Calculated properties

* Mo in Im-3m: MN15-L density of states within about 0.4 eV of the Fermi energy 0.640 states/eV per atom
* RhPdIn$_2$ in P4/mmm, neutral $\mathrm{Pd_{In}}$, 32-atom cell: HSE density of states within about 0.4 eV of the Fermi energy 0.324 states/eV per atom
* MoAl$_5$ in P6$_3$22, $\mathrm{Be_{Al}}$ (site 1 of 3), 1 in 40: HSE12s density of states within about 0.4 eV of the Fermi energy 0.151 states/eV per atom
* rhombohedral LaCuO$_3$, $\mathrm{Lu_{La}}$, 1 in 8: HSE density of states within about 0.4 eV of the Fermi energy 0.186 states/eV per atom
* Pt$_3$Pd$_{13}$ in Amm2, neutral $\mathrm{Pt_{Pd}}$ (site 7 of 7), 32-atom cell: r2SCAN+D3(BJ) density of states within about 0.4 eV of the Fermi energy 1.603 states/eV per atom
* Pt$_2$Au$_{13}$ in P-1, neutral $\mathrm{V_{Au}}$ (site 4 of 7), 30-atom cell: r²SCAN density of states within about 0.4 eV of the Fermi energy 0.303 states/eV per atom
* NbCuSe$_2$ in P6$_3$mc, neutral $\mathrm{Cu_{i}}$, 32-atom cell: MS1 density of states within about 0.4 eV of the Fermi energy 0.222 states/eV per atom
* Al$_4$Zr$_2$C$_5$ in R-3m, $\mathrm{B_{C}}$ (next to 5 Al), 1 in 15: TM density of states within about 0.4 eV of the Fermi energy 0.218 states/eV per atom
* V$_3$Pd$_2$ in I4/mmm, $\mathrm{Ti_{V}}$ (13-fold site), 1 in 15: GGA-PBEsol density of states within about 0.4 eV of the Fermi energy 0.900 states/eV per atom
* RbO8 in P4/mmm: optB88-vdW density of states within about 0.4 eV of the Fermi energy 0.413 states/eV per atom
* Bi$_3$S$_4$ in R-3m, $\mathrm{I_{S}}$ (3-fold site), 1 in 16: HSE06+D3(BJ) density of states within about 0.4 eV of the Fermi energy 0.306 states/eV per atom
* TaNi7 in P-6m2, neutral Ni vacancy (site 2 of 3), 24-atom cell: r2SCAN+SOC density of states within about 0.4 eV of the Fermi energy 1.317 states/eV per atom
* Ba$_2$CuGa$_7$ in C222: r2SCAN+SOC density of states within about 0.4 eV of the Fermi energy 0.337 states/eV per atom
* Fe$_{14}$CoPt in Pm-3m, neutral $\mathrm{V_{Fe}}$ (site 2 of 3), 32-atom cell: GAM density of states within about 0.4 eV of the Fermi energy 0.744 states/eV per atom, spin polarization around the Fermi energy -64.92 %, total magnetic moment per cell 78.87 Bohr magnetons, largest local magnetic moment (spin contribution) 2.858 Bohr magnetons
* Ti$_4$CrCN$_4$ in C2/m, neutral $\mathrm{V_{Ti}}$ (next to 2 C and 4 N), 30-atom cell: r2SCAN+rVV10 (remark: not the ground state; doubtful: the average over energy may be far from the value at the Fermi level itself, and can even change the other way) density of states within about 0.4 eV of the Fermi energy 0.280 states/eV per atom
* VPt12Pd3 in P4/mmm, Au substituting for Pt (site 3 of 5), 8.33% Au: r2SCAN+SOC density of states within about 0.4 eV of the Fermi energy 1.193 states/eV per atom
* SrCaGaSi in Amm2: r²SCAN density of states within about 0.4 eV of the Fermi energy 0.355 states/eV per atom
* Hf5TiCuTe2 in Amm2: HSE density of states within about 0.4 eV of the Fermi energy 0.406 states/eV per atom, formation energy referenced to the P-62m phases of Hf$_6$CuTe$_2$ and Ti$_6$CuTe$_2$ 24.07 meV per atom
* Rh4CuAg4 in Imm2: GGA-PBEsol density of states within about 0.4 eV of the Fermi energy 1.207 states/eV per atom, formation energy referenced to the I4/mmm phases of Rh$_4$Cu$_5$ and Rh$_4$Ag$_5$ 19.58 meV per atom
* half-Heusler ZrNiBi: vdW-DF3-opt2 density of states within about 0.4 eV of the Fermi energy 0.749 states/eV per atom
* ThRuSi3 in I4mm, neutral Ru-on-Th antisite, 25-atom cell: GGA-PBEsol density of states within about 0.4 eV of the Fermi energy 0.389 states/eV per atom
* W$_3$B$_2$ in P4/mbm, neutral $\mathrm{V_{W}}$ (6-fold site), 30-atom cell: MS0 density of states within about 0.4 eV of the Fermi energy 0.406 states/eV per atom
* In3NAsSb in Imm2: HSE density of states within about 0.4 eV of the Fermi energy 0.117 states/eV per atom
* ZrPd$_6$Si$_4$ in P-6m2, $\mathrm{In_{Pd}}$ (4-fold site), 1 in 18: optPBE-vdW density of states within about 0.4 eV of the Fermi energy 0.386 states/eV per atom